First-principles data

SCAN0 gives CuFeBr2I2 (P1) a maximum local spin moment of 3.977 μ_B.